Formula  Symmetry  Method  Calculated E_g (direct) [eV]
orthorhombic NaInSn2  P2_12_12_1  DFT-HSE06  0.83